Simulation summary

compound & symmetry & functional & remark & result \\
\hline
CdHg2Zn2Se5 & I-4m2 & PBEsol & - & mean atomic volume 26 Å^3/atom \\
SnGe3C2 & P3m1 & HSE06 & without LO-TO splitting & highest optical phonon frequency at Γ 681 cm^-1 \\